RPBE on rescaled r2SCAN geometries run on Al3Ni2 (P-3m1), one Br atom captured by the Al monovacancy, the lowest of the inequivalent Al sites (remark: not checked against measurements; the lowest interstitial has a host atom off its site, which may take a high barrier to reach; includes the vacancy's move to another kind of site) finished: log10 of the vacancy concentration per host atom required to trap 50% of the Br at 100 °C = -39.3, log10 of the vacancy concentration per host atom required to trap 50% of the Br at 400 °C = -22.0, log10 of the vacancy concentration per host atom required to trap 50% of the Br at 800 °C = -13.9